[r²SCAN molecular dynamics] Si(110), with one H on each top Si atom, then modified (added HF: 3.2 per nm²), recoil ejection of SiH2F from the surface, kick along the outward normal to the group SiH2F as a whole, which has 1 Si-Si bond to the surface and whose Si lies 0.95 Å below the highest atom, 1.25 nm² cell at 0 K (remark: this method missed its lab check on differences between elements' cohesive energies; the threshold for a recoil of one of its atoms alone could be quite different): recoil energy at the ejection threshold = 5.04 eV, threshold recoil energy normalized to the frozen-atom removal energy = 1.66